Simulation summary

compound, space group, case, theory, calculated smallest valence-to-conduction band gap at the same k-point [eV], experiment
vacancy-ordered double perovskite Cs2SnCl6, Fm-3m, "(111) slab, 12.4-Å-thick slab", LDA, 2.548, "bulk Cs2SnCl6 (vacancy-ordered double perovskite, Fm-3m): band gap = 3.9 eV"
InSc2N3, Immm, -, GLLB-SC, 3.251, -